Relaxed structures from a DFT study of interstitial H near the interface of orthorhombic HfO2(100) on amorphous SiO2

They can include metastable forms and reference structures, such as a clean host or a free molecule. Learned potentials proposed many of the starting structures, and made any amorphous part.

A periodic cell (HHf50O174Si37, charge +1), relaxed in r2SCAN:
262
Lattice="11.2608 0 0 0.0512 11.2991 0 0 0 25.829" pbc="T T T"
O 9.626 7.991 0.002
O 11.144 10.245 0.034
O 6.691 1.09 0.121
O 2.851 6.028 0.169
O 4.915 7.655 0.207
O 9.256 1.915 0.303
O 0.313 6.771 0.331
O 7.218 8.847 0.262
O 4.84 4.148 0.424
O 2.433 10.929 0.377
Hf 2.393 1.856 0.922
Hf 9.064 4.124 0.94
Hf 1.072 4.959 0.922
Hf 3.525 9.296 1.053
Hf 11.235 8.59 1.177
Hf 6.792 10.698 1.226
Hf 5.877 2.799 1.337
Hf 4.604 5.888 1.27
Hf 10.415 0.622 1.428
Hf 8.184 7.389 1.395
O 8.744 10.704 1.746
O 4.217 1.599 1.763
O 10.855 3.695 1.836
O 6.539 6.19 1.875
O 1.833 8.432 1.891
O 0.939 1.103 2.45
O 7.67 3.327 2.416
O 2.015 3.411 2.417
O 5.308 10.058 2.376
O 8.851 5.594 2.57
O 4.133 7.886 2.627
O 9.883 7.91 2.552
O 6.47 1.018 2.696
O 3.234 5.578 2.672
O 10.986 10.2 2.678
O 5.295 3.965 3.046
O 0.72 6.109 2.954
O 7.47 8.624 2.995
O 3.004 10.681 3.015
O 9.762 1.621 3.121
Hf 4.58 0.536 3.549
Hf 0.268 2.856 3.592
Hf 7.026 5.094 3.632
Hf 2.398 7.301 3.6
Hf 9.225 9.664 3.693
Hf 5.613 8.535 3.921
Hf 7.917 1.817 3.997
Hf 3.42 4.064 4.004
Hf 10.259 6.281 4.006
Hf 1.261 10.844 3.963
O 3.452 1.955 4.439
O 10.293 4.219 4.516
O 5.784 6.489 4.47
O 1.231 8.76 4.505
O 8.034 11.051 4.524
O 0.506 1.301 5.025
O 9.515 8.084 5.047
O 5.008 10.313 4.976
O 7.272 3.554 5.06
O 2.728 5.811 5.116
O 6.086 1.315 5.246
O 1.667 3.544 5.208
O 8.424 5.806 5.198
O 3.91 8.054 5.235
O 10.631 10.356 5.267
O 4.643 4.241 5.727
O 0.156 6.514 5.734
O 6.898 8.789 5.666
O 2.432 11.046 5.725
O 9.112 2.009 5.761
Hf 6.68 10.841 6.134
Hf 0.055 8.604 6.249
Hf 2.32 1.809 6.259
Hf 9.071 4.072 6.278
Hf 4.544 6.327 6.261
Hf 10.396 0.678 6.573
Hf 5.848 2.884 6.647
Hf 1.359 5.114 6.644
Hf 8.074 7.394 6.577
Hf 3.595 9.63 6.604
O 6.391 6.2 7.104
O 1.886 8.526 7.141
O 4.139 1.718 7.167
O 10.898 3.94 7.159
O 8.568 10.844 7.171
O 0.861 1.138 7.593
O 9.858 7.938 7.635
O 5.374 10.201 7.611
O 7.617 3.436 7.725
O 3.148 5.637 7.685
H 8.083 0.188 7.769
O 8.75 5.67 7.814
O 4.255 7.939 7.835
O 10.945 10.203 7.811
O 6.561 1.131 7.903
O 1.994 3.374 7.905
O 0.768 6.22 8.35
O 7.503 8.524 8.322
O 9.731 1.726 8.402
O 5.247 3.92 8.422
O 3.067 10.77 8.377
Hf 4.745 0.641 8.924
Hf 0.19 2.868 8.932
Hf 6.927 5.208 8.897
Hf 2.501 7.394 8.873
Hf 9.22 9.628 8.935
Hf 1.218 10.772 9.141
Hf 10.181 6.369 9.172
Hf 3.418 4.022 9.333
Hf 5.68 8.665 9.266
Hf 7.911 1.982 9.38
O 1.192 8.718 9.645
O 5.673 6.573 9.673
O 10.257 4.31 9.808
O 8.22 11.212 9.849
O 3.513 1.935 9.95
O 0.599 1.204 10.106
O 2.719 5.813 10.246
O 9.579 8.11 10.232
O 5.148 10.43 10.214
O 7.267 3.728 10.422
O 8.383 5.954 10.386
O 10.665 10.316 10.366
O 3.871 8.17 10.505
O 6.161 1.461 10.564
O 1.595 3.519 10.592
O 6.992 8.917 10.931
O 4.625 4.283 11.041
O 11.263 6.519 11.018
O 9.11 2.195 11.148
O 2.245 10.804 11.101
Hf 4.443 6.385 11.427
Hf 0.15 8.614 11.449
Hf 2.181 1.544 11.487
Hf 9.015 4.275 11.504
Hf 6.721 10.926 11.617
Hf 10.012 0.417 11.672
Hf 1.25 5.245 11.848
Hf 8.207 7.534 11.847
Hf 5.895 3.054 12.103
O 6.361 6.333 12.146
O 1.847 8.188 12.277
Hf 3.359 9.477 12.291
O 10.827 3.971 12.497
O 8.466 11.021 12.504
O 0.318 1.475 12.615
O 3.03 5.78 12.823
O 3.498 0.994 12.907
O 9.877 8.164 12.872
O 10.993 10.288 12.93
O 8.767 5.791 12.981
O 5.198 10.348 13.036
O 6.112 1.256 13.076
O 4.608 7.728 13.14
O 1.918 3.279 13.234
O 7.468 3.788 13.212
Si 0.306 2.872 13.411
O 7.275 8.243 13.536
O 4.556 3.408 13.579
Si 6.083 7.2 13.563
Si 4.814 0.506 13.741
O 0.816 5.834 13.764
Si 10.334 9.256 14.015
Si 7.807 5.133 14.145
O 2.731 9.847 14.149
Si 2.296 6.102 14.314
Si 3.174 3.492 14.375
O 6.464 5.981 14.606
O 0.346 8.68 14.809
O 11.021 2.688 14.867
O 9.202 9.6 15.114
O 2.896 4.863 15.172
O 2.585 7.421 15.17
Si 1.916 8.902 15.163
O 4.781 0.673 15.364
O 2.85 2.311 15.438
O 8.697 4.966 15.472
O 0.4 0.284 15.954
Si 11.041 1.75 16.187
Si 4.099 1.812 16.338
O 9.505 7.342 16.411
O 5.021 3.158 16.497
O 9.484 1.547 16.572
Si 9.209 8.931 16.611
Si 9.406 5.76 16.71
O 1.845 9.508 16.678
O 10.799 4.998 17.035
Si 0.608 10.448 17.131
O 7.468 3.087 17.237
O 0.562 2.606 17.311
O 7.785 9.139 17.406
O 10.46 9.648 17.377
Si 6.015 3.594 17.7
O 3.684 1.371 17.845
Si 8.647 2.166 17.805
Si 11.047 3.789 18.104
O 6.081 5.166 18.11
O 8.623 5.571 18.093
O 0.952 11.267 18.485
O 7.976 0.96 18.633
O 9.681 3.084 18.662
Si 7.062 8.905 18.872
O 5.552 2.759 19.003
Si 7.32 5.805 18.982
O 5.445 9.052 19.147
Si 4.254 1.851 19.309
O 0.66 4.295 19.335
O 7.295 7.374 19.283
O 1.236 6.887 19.665
Si 8.407 0.099 19.927
O 7.776 9.94 19.89
Si 0.324 10.932 19.937
O 10.041 11.29 19.96
O 4.73 0.554 20.122
O 0.499 9.352 20.097
O 3.282 2.666 20.343
O 7.461 5.052 20.398
Si 1.141 5.422 20.352
O 3.053 8.721 20.357
Si 1.524 8.218 20.549
Si 4.661 8.776 20.563
O 2.614 5.106 20.905
O 0.972 0.47 21.111
O 7.981 0.913 21.231
O 5.068 4.37 21.151
O 5.156 7.419 21.307
Si 3.561 3.91 21.382
O 0.162 5.501 21.647
Si 4.685 0.175 21.699
Si 6.564 4.619 21.665
O 5.035 9.899 21.676
O 1.093 7.908 22.088
O 3.256 0.455 22.341
O 7.189 3.264 22.258
Si 7.231 1.668 22.405
Si 1.684 0.678 22.526
O 5.752 1.04 22.55
O 6.468 5.766 22.81
Si 0.439 6.6 22.807
Si 5.434 7.016 22.852
O 3.388 3.675 22.988
O 1.389 2.154 23.128
O 4.055 6.692 23.623
O 1.225 10.898 23.64
O 10.338 6.771 23.657
O 6.151 8.214 23.708
O 8.103 1.415 23.755
O 1.582 6.177 23.86
Si 2.52 2.861 24.089
Si 2.792 6.948 24.631
O 3.316 1.752 24.938
O 2.613 8.478 25.138
Si 7.898 1.931 25.241
Si 10.125 6.442 25.24
Si 5.852 8.683 25.204
Si 1.131 11.081 25.222
O 1.872 3.588 25.455
O 10.619 4.785 25.489
O 7.402 3.43 25.609
O 5.179 10.109 25.588
O 0.576 1.25 25.752
O 8.581 5.896 25.796

A periodic cell (HHf50O174Si37, net moment 1 μB), relaxed in r2SCAN:
262
Lattice="11.2608 0 0 0.0512 11.2991 0 0 0 25.829" pbc="T T T"
O 11.144 10.225 0.014
O 2.868 6.01 0.145
O 6.703 1.069 0.16
O 4.928 7.64 0.2
O 9.264 1.908 0.299
O 0.335 6.755 0.314
O 7.232 8.839 0.256
O 4.843 4.125 0.43
O 2.433 10.91 0.371
Hf 2.394 1.835 0.937
Hf 9.067 4.106 0.953
Hf 1.088 4.953 0.957
Hf 3.533 9.286 1.064
Hf 11.246 8.574 1.163
Hf 4.609 5.872 1.272
Hf 6.802 10.671 1.257
Hf 10.416 0.613 1.432
Hf 5.867 2.777 1.364
Hf 8.19 7.369 1.39
O 8.758 10.698 1.734
O 4.213 1.573 1.771
O 10.862 3.676 1.841
O 6.548 6.175 1.864
O 1.844 8.402 1.871
O 0.944 1.081 2.448
O 7.668 3.3 2.424
O 2.013 3.377 2.435
O 5.3 10.023 2.369
O 9.893 7.887 2.536
O 3.201 5.546 2.634
O 8.854 5.575 2.569
O 4.141 7.852 2.622
O 11.003 10.177 2.65
O 6.441 0.997 2.75
O 0.716 6.088 2.941
O 5.289 3.969 3.044
O 7.479 8.627 2.969
O 3.006 10.649 2.995
O 9.763 1.604 3.122
Hf 4.56 0.482 3.582
Hf 0.256 2.831 3.61
Hf 7.03 5.079 3.64
Hf 2.409 7.281 3.598
Hf 9.257 9.642 3.685
Hf 5.625 8.521 3.925
Hf 7.906 1.798 4.032
Hf 3.415 4.051 4.001
Hf 10.262 6.265 4.009
Hf 1.253 10.83 3.967
O 3.5 1.956 4.453
O 10.293 4.207 4.523
O 5.778 6.464 4.458
O 1.252 8.736 4.486
O 8.072 11.027 4.487
O 0.517 1.279 5.021
O 9.537 8.068 5.035
O 5.064 10.293 4.973
O 7.272 3.555 5.057
O 2.732 5.796 5.094
O 1.669 3.526 5.208
O 8.434 5.797 5.199
O 3.925 8.04 5.231
O 10.693 10.335 5.224
O 6.217 1.272 5.4
O 6.917 8.727 5.637
O 4.63 4.248 5.731
O 0.171 6.502 5.718
O 2.471 11.039 5.688
O 9.132 2.004 5.758
Hf 0.08 8.595 6.241
Hf 6.852 10.755 6.2
Hf 2.291 1.786 6.26
Hf 9.052 4.05 6.285
Hf 4.549 6.318 6.273
Hf 10.324 0.616 6.602
Hf 1.35 5.107 6.64
Hf 8.101 7.386 6.581
Hf 3.635 9.63 6.59
Hf 5.777 2.886 6.676
O 4.145 1.678 7.134
O 6.406 6.226 7.091
O 1.913 8.501 7.116
O 8.701 10.672 7.082
O 10.893 3.946 7.159
O 0.836 1.125 7.587
O 9.883 7.904 7.626
O 5.374 10.166 7.59
O 7.582 3.371 7.733
O 3.107 5.657 7.665
O 8.739 5.638 7.817
O 4.263 7.925 7.843
O 11.037 10.155 7.794
O 2.004 3.358 7.906
O 6.739 0.775 8.042
O 7.506 8.53 8.316
O 3.06 10.789 8.347
O 9.739 1.727 8.419
O 5.195 4.113 8.386
O 0.759 6.218 8.351
H 7.211 0.064 8.575
Hf 9.239 9.668 8.843
Hf 4.716 0.691 8.919
Hf 0.179 2.87 8.922
Hf 6.898 5.233 8.89
Hf 2.494 7.403 8.854
Hf 1.236 10.795 9.138
Hf 10.169 6.38 9.168
Hf 3.407 4.051 9.34
Hf 5.678 8.694 9.266
Hf 7.915 2.021 9.398
O 1.213 8.736 9.645
O 5.694 6.611 9.696
O 10.247 4.312 9.808
O 8.211 11.183 9.865
O 3.516 1.974 9.977
O 0.617 1.226 10.11
O 2.725 5.834 10.246
O 9.575 8.135 10.211
O 5.178 10.461 10.21
O 10.666 10.346 10.334
O 7.253 3.76 10.428
O 8.386 5.973 10.39
O 3.873 8.19 10.516
O 6.204 1.467 10.626
O 1.583 3.548 10.604
O 4.626 4.299 11.049
O 11.258 6.536 11.009
O 6.967 8.918 10.954
O 2.27 10.83 11.104
O 9.106 2.215 11.152
Hf 4.454 6.402 11.428
Hf 0.132 8.636 11.415
Hf 2.179 1.574 11.495
Hf 9.008 4.298 11.499
Hf 6.712 10.93 11.645
Hf 10.007 0.431 11.656
Hf 1.244 5.27 11.843
Hf 8.207 7.556 11.825
Hf 5.897 3.058 12.105
O 6.367 6.339 12.158
O 1.821 8.21 12.282
Hf 3.346 9.479 12.278
O 10.819 3.998 12.499
O 8.471 11.046 12.513
O 0.305 1.496 12.616
O 3.022 5.806 12.821
O 3.483 1.036 12.934
O 9.875 8.181 12.861
O 10.994 10.304 12.911
O 8.77 5.812 12.982
O 5.169 10.367 13.046
O 6.1 1.271 13.12
O 1.908 3.301 13.242
O 7.47 3.802 13.217
O 4.612 7.736 13.15
Si 0.295 2.894 13.405
O 7.281 8.261 13.539
O 4.553 3.435 13.588
Si 6.092 7.216 13.566
Si 4.792 0.523 13.755
O 0.808 5.853 13.768
Si 10.331 9.275 13.994
Si 7.811 5.151 14.139
O 2.724 9.866 14.149
Si 2.29 6.124 14.309
Si 3.17 3.516 14.373
O 6.476 6.002 14.619
O 0.333 8.71 14.813
O 11.003 2.711 14.862
O 9.199 9.62 15.1
O 2.892 4.888 15.172
O 2.57 7.441 15.174
Si 1.907 8.924 15.156
O 4.753 0.676 15.385
O 2.841 2.345 15.45
O 8.704 4.974 15.469
O 0.392 0.304 15.943
Si 11.038 1.771 16.177
Si 4.085 1.829 16.344
O 9.5 7.359 16.408
O 5.026 3.162 16.507
O 9.486 1.564 16.584
Si 9.203 8.95 16.593
Si 9.406 5.775 16.701
O 1.833 9.529 16.678
O 10.805 5.025 17.038
Si 0.594 10.469 17.12
O 0.567 2.628 17.297
O 7.473 3.099 17.262
O 7.777 9.154 17.391
O 10.445 9.671 17.37
Si 6.015 3.599 17.71
Si 8.661 2.185 17.822
O 3.663 1.398 17.855
Si 11.063 3.811 18.096
O 6.076 5.173 18.116
O 8.622 5.58 18.084
O 0.875 0 18.472
O 8 0.98 18.658
O 9.701 3.107 18.669
Si 7.063 8.914 18.858
O 5.548 2.766 19.014
Si 7.322 5.814 18.975
O 5.448 9.059 19.143
Si 4.245 1.861 19.317
O 0.696 4.31 19.317
O 7.299 7.384 19.27
O 1.274 6.896 19.662
Si 8.415 0.099 19.942
O 7.781 9.943 19.878
Si 0.334 10.944 19.933
O 10.046 11.277 19.996
O 4.717 0.553 20.114
O 0.534 9.363 20.066
Si 1.17 5.43 20.346
O 3.286 2.671 20.365
O 7.465 5.062 20.392
O 3.073 8.73 20.39
Si 1.54 8.228 20.552
Si 4.683 8.785 20.571
O 2.637 5.112 20.913
O 0.989 0.479 21.104
O 5.084 4.359 21.177
O 7.976 0.892 21.254
O 5.187 7.428 21.305
Si 3.571 3.912 21.407
O 0.175 5.506 21.627
Si 4.688 0.184 21.695
Si 6.584 4.621 21.669
O 5.073 9.914 21.674
O 1.066 7.922 22.077
O 7.229 3.269 22.249
O 3.258 0.435 22.341
Si 7.232 1.674 22.415
Si 1.689 0.679 22.529
O 5.736 1.081 22.535
O 6.495 5.773 22.808
Si 0.444 6.598 22.8
Si 5.455 7.019 22.853
O 3.39 3.678 23.009
O 1.399 2.156 23.128
O 4.072 6.684 23.607
O 1.222 10.897 23.632
O 10.344 6.739 23.652
O 6.163 8.219 23.708
O 8.079 1.402 23.772
O 1.604 6.181 23.829
Si 2.523 2.855 24.109
Si 2.809 6.942 24.622
O 3.315 1.733 24.939
O 2.632 8.471 25.12
Si 10.138 6.413 25.242
Si 5.86 8.678 25.209
Si 1.131 11.068 25.219
Si 7.892 1.917 25.264
O 1.879 3.575 25.475
O 10.632 4.767 25.505
O 7.395 3.415 25.621
O 5.189 10.102 25.593
O 0.578 1.236 25.75
O 8.59 5.871 25.791
O 9.636 7.964 25.821

A periodic cell (HHf50O174Si37, net moment 1 μB), relaxed in r2SCAN:
262
Lattice="11.2608 0 0 0.0512 11.2991 0 0 0 25.829" pbc="T T T"
O 9.638 7.978 0.002
O 11.154 10.228 0.022
O 6.702 1.076 0.13
O 2.866 6.017 0.159
O 4.929 7.643 0.209
O 9.266 1.905 0.297
O 0.334 6.764 0.321
O 7.231 8.842 0.263
O 4.847 4.135 0.418
O 2.441 10.917 0.384
Hf 2.401 1.841 0.942
Hf 9.072 4.114 0.944
Hf 1.084 4.958 0.952
Hf 3.54 9.294 1.081
Hf 11.251 8.58 1.176
Hf 6.804 10.688 1.246
Hf 5.873 2.786 1.347
Hf 4.614 5.874 1.275
Hf 10.422 0.611 1.431
Hf 8.193 7.378 1.397
O 8.757 10.697 1.738
O 4.221 1.585 1.777
O 10.864 3.68 1.837
O 6.552 6.174 1.863
O 1.852 8.409 1.88
O 7.672 3.311 2.41
O 2.017 3.388 2.43
O 5.319 10.043 2.391
O 0.949 1.086 2.453
O 9.897 7.894 2.543
O 8.86 5.579 2.562
O 4.153 7.867 2.633
O 6.464 1.008 2.708
O 3.221 5.555 2.653
O 11.001 10.186 2.662
O 0.725 6.091 2.937
O 5.292 3.968 3.035
O 7.483 8.613 2.991
O 3.018 10.66 3.018
O 9.768 1.609 3.116
Hf 4.595 0.505 3.592
Hf 0.265 2.833 3.607
Hf 7.032 5.083 3.632
Hf 2.422 7.284 3.6
Hf 9.247 9.649 3.702
Hf 5.634 8.542 3.948
Hf 7.916 1.804 4.003
Hf 3.418 4.047 4.006
Hf 10.267 6.268 4.001
Hf 1.261 10.836 3.973
O 3.471 1.945 4.452
O 10.293 4.203 4.513
O 5.798 6.479 4.47
O 1.249 8.739 4.479
O 8.055 11.04 4.502
O 0.501 1.282 5.031
O 7.265 3.545 5.043
O 9.53 8.06 5.033
O 5.044 10.304 5.007
O 2.738 5.795 5.105
O 1.666 3.528 5.208
O 8.43 5.79 5.183
O 3.925 8.04 5.232
O 10.672 10.332 5.233
O 6.136 1.284 5.28
O 4.64 4.231 5.721
O 0.174 6.492 5.707
O 6.91 8.767 5.674
O 2.446 11.026 5.72
O 9.106 1.999 5.757
Hf 0.096 8.584 6.222
Hf 6.82 10.841 6.232
Hf 2.286 1.782 6.265
Hf 9.067 4.061 6.273
Hf 4.554 6.313 6.267
Hf 10.311 0.623 6.609
Hf 5.811 2.852 6.64
Hf 1.363 5.103 6.646
Hf 8.071 7.369 6.568
Hf 3.645 9.626 6.599
O 6.399 6.171 7.102
O 1.924 8.491 7.105
O 8.647 10.726 7.125
O 4.106 1.691 7.166
O 10.892 3.937 7.163
O 0.837 1.112 7.612
O 9.875 7.908 7.601
O 5.413 10.179 7.639
O 7.57 3.428 7.681
O 3.149 5.623 7.675
O 8.777 5.636 7.797
O 4.265 7.922 7.83
O 11.04 10.144 7.77
O 6.517 1.124 7.929
O 1.977 3.36 7.91
O 0.772 6.253 8.313
O 7.504 8.467 8.322
O 9.729 1.716 8.413
O 5.226 3.884 8.428
O 3.065 10.742 8.369
Hf 9.271 9.585 8.777
Hf 4.719 0.623 8.933
Hf 0.177 2.859 8.93
Hf 6.951 5.162 8.899
Hf 2.494 7.395 8.856
H 7.358 11.137 8.945
Hf 1.226 10.8 9.14
Hf 10.192 6.365 9.17
Hf 3.412 4.007 9.339
Hf 5.68 8.616 9.282
Hf 7.885 2.073 9.354
O 1.194 8.752 9.633
O 5.653 6.526 9.668
O 7.981 11.07 9.694
O 3.488 1.903 9.935
O 10.458 4.392 9.869
O 0.565 1.21 10.161
O 2.687 5.799 10.219
O 9.557 8.114 10.204
O 5.106 10.398 10.232
O 8.381 5.928 10.339
O 10.573 10.369 10.293
O 7.079 3.728 10.519
O 3.842 8.136 10.506
O 6.143 1.412 10.599
O 1.627 3.486 10.617
O 11.283 6.593 11.001
O 6.915 8.861 10.96
O 9.105 2.146 11.109
O 4.538 4.242 11.084
O 2.236 10.819 11.116
Hf 8.978 4.196 11.406
Hf 4.425 6.339 11.419
Hf 0.116 8.647 11.406
Hf 2.193 1.573 11.507
Hf 10.118 0.46 11.68
Hf 6.65 10.887 11.655
Hf 1.189 5.233 11.805
Hf 8.202 7.503 11.814
Hf 5.872 3.023 12.134
O 6.341 6.303 12.133
O 1.791 8.232 12.291
Hf 3.34 9.448 12.267
O 8.481 11.019 12.307
O 10.801 3.946 12.483
O 0.363 1.48 12.693
O 2.959 5.804 12.791
O 3.522 1.061 12.918
O 8.744 5.772 12.919
O 9.86 8.168 12.851
O 10.977 10.293 12.921
O 6.125 1.22 13.135
O 4.596 7.701 13.137
O 5.146 10.341 13.077
O 7.465 3.745 13.236
O 1.915 3.311 13.253
Si 0.307 2.909 13.435
Si 6.079 7.176 13.544
O 7.267 8.226 13.515
O 4.56 3.448 13.639
O 0.758 5.833 13.74
Si 4.795 0.509 13.774
Si 10.309 9.252 13.992
Si 7.819 5.114 14.104
O 2.711 9.872 14.134
Si 2.237 6.122 14.281
Si 3.163 3.532 14.392
O 6.481 5.968 14.593
O 0.311 8.709 14.817
O 11.011 2.74 14.891
O 2.534 7.44 15.14
Si 1.89 8.928 15.139
O 9.174 9.617 15.087
O 2.856 4.908 15.166
O 4.738 0.679 15.397
O 8.726 4.982 15.435
O 2.825 2.355 15.463
O 0.391 0.319 15.95
Si 11.037 1.786 16.194
Si 4.069 1.836 16.353
O 9.497 7.366 16.402
O 5.006 3.171 16.516
O 9.482 1.577 16.586
Si 9.192 8.954 16.587
Si 9.4 5.779 16.681
O 1.825 9.532 16.662
O 10.796 5.033 17.044
Si 0.591 10.473 17.114
O 0.557 2.632 17.328
O 7.459 3.109 17.252
O 7.768 9.159 17.387
O 10.434 9.683 17.358
Si 6.002 3.609 17.71
Si 8.646 2.198 17.818
O 3.657 1.4 17.865
Si 11.046 3.824 18.109
O 6.057 5.182 18.118
O 8.597 5.586 18.055
O 0.934 11.286 18.474
O 7.987 0.988 18.649
O 9.678 3.123 18.673
Si 7.06 8.921 18.858
O 5.546 2.773 19.016
Si 7.312 5.822 18.965
O 5.446 9.07 19.149
Si 4.245 1.867 19.322
O 0.673 4.323 19.334
O 7.294 7.391 19.269
O 1.272 6.905 19.671
Si 8.413 0.11 19.931
O 7.786 9.95 19.873
Si 0.331 10.946 19.934
O 9.995 0 19.982
O 4.725 0.563 20.121
O 0.514 9.364 20.079
O 3.284 2.675 20.369
O 7.461 5.069 20.382
Si 1.162 5.44 20.357
O 3.066 8.751 20.387
Si 1.536 8.239 20.558
Si 4.677 8.797 20.574
O 2.629 5.115 20.918
O 0.989 0.475 21.108
O 7.973 0.903 21.242
O 5.078 4.371 21.175
O 5.172 7.437 21.31
Si 3.569 3.918 21.409
O 0.172 5.522 21.641
Si 4.693 0.192 21.701
Si 6.581 4.632 21.661
O 5.071 9.921 21.68
O 1.08 7.934 22.088
O 7.225 3.279 22.242
O 3.263 0.448 22.345
Si 7.237 1.685 22.408
Si 1.692 0.681 22.532
O 5.744 1.084 22.544
O 6.495 5.784 22.801
Si 0.448 6.614 22.81
Si 5.451 7.026 22.856
O 3.391 3.681 23.01
O 1.399 2.157 23.131
O 4.073 6.687 23.619
O 1.233 10.899 23.639
O 10.347 6.763 23.659
O 6.159 8.225 23.713
O 8.099 1.417 23.758
O 1.604 6.192 23.843
Si 2.525 2.857 24.111
Si 2.811 6.951 24.635
O 3.319 1.738 24.943
O 2.637 8.479 25.134
Si 10.138 6.43 25.245
Si 5.859 8.68 25.217
Si 1.142 11.071 25.227
Si 7.902 1.923 25.251
O 1.88 3.579 25.475
O 10.633 4.779 25.499
O 7.406 3.422 25.609
O 5.188 10.104 25.605
O 0.584 1.239 25.754
O 8.592 5.884 25.791
